- tetragonal Cu5CdSn2Te4Se4 [P-42m, No. 111]: GGA-PBEsol density 6.10 g/cm³, energy above competing phases 45 meV/atom, states at Fermi level 0.29 per eV per atom
- Ta7Nb11Te24 [Pm]: rev-vdW-DF2 formation energy -0.38 eV per atom
- hexagonal Cu3Ga2CrO6 [P6_3/mcm, No. 193]: r2SCAN+U frequency of the strongest infrared line 448 cm⁻¹, strength of the strongest infrared line 2601 km/mol per formula unit, strength per volume of all the infrared lines 47.45 km/mol per Å³, share of the strongest infrared line in the strength of all 42 %, highest vibration at Γ, without the longitudinal shift 757 cm⁻¹
- monoclinic TlBaLaSi3O9 [Cc, No. 9]: Boltzmann equation in the hybrid HSE06 share of the lattice thermal conductivity that is tunnelling between modes at 300 K by the Boltzmann equation in HSE06 35.04 %, ratio of the best direction's lattice thermal conductivity to the worst's at 300 K by the Boltzmann equation in HSE06 1.36, lattice thermal conductivity in its worst direction at 300 K by the Boltzmann equation in HSE06 0.67 W/(m K), mean width of the phonons, as a share of their frequency, in HSE06 at 300 K 3.8 %, mean lattice thermal conductivity at 300 K by the Boltzmann equation in HSE06 0.75 W/(m K)
- Pb3GeTe3S [R3m]: r2SCAN+rVV10 bulk modulus 32 GPa
- orthorhombic CrWO4 [Cmmm, No. 65]: r2SCANh magnetic moment 0.00 μB per atom
- cubic SrThAsP [F-43m, No. 216], temperature: 300, grain: 50: Boltzmann equation in r2SCAN+rVV10 mean lattice thermal conductivity at 300 K by the Boltzmann equation in r2SCAN 6.36 W/(m K), lattice thermal conductivity in its worst direction at 300 K by the Boltzmann equation in r2SCAN 6.36 W/(m K), ratio of the best direction's lattice thermal conductivity to the worst's at 300 K by the Boltzmann equation in r2SCAN 1.00, mean width of the phonons, as a share of their frequency, at 300 K by the Boltzmann equation in r2SCAN 0.91 %, share of the lattice thermal conductivity that is tunnelling between modes at 300 K by the Boltzmann equation in r2SCAN 2.17 %, mean lattice thermal conductivity in r2SCAN with dispersion forces at 300 K in grains of 50 nm 2.2 W/(m K)
- rhombohedral Al4GeSiAs4 [R3m, No. 160], temperature: 300: Boltzmann equation in r2SCAN mean lattice thermal conductivity in r2SCAN at 300 K 75.9 W/(m K), lattice thermal conductivity in its worst direction at 300 K by the Boltzmann equation in r2SCAN 60.03 W/(m K), ratio of the best direction's lattice thermal conductivity to the worst's at 300 K by the Boltzmann equation in r2SCAN 1.40, mean width of the phonons, as a share of their frequency, at 300 K by the Boltzmann equation in r2SCAN 0.25 %
- tetragonal MgAl3 (103) surface [P4/mmm, No. 123]: r2SCAN meta-GGA work function 3.98 eV
- trigonal KZr2Ni2BiSb2 [P3m1, No. 156]: r2SCAN meta-GGA shear modulus 33 GPa, Young's modulus 83 GPa
- orthorhombic NiCrTiS4 [Imma, No. 74]: time-dependent r2SCAN main peak of electron energy loss by TDDFT 22.1 eV
- hexagonal Cr2MoCN2 [P6_3/mmc, No. 194]: r2SCAN meta-GGA largest atomic moment 2.30 μB, magnetisation 0.00 T, lead of parallel spins over the best other order -198 meV per magnetic atom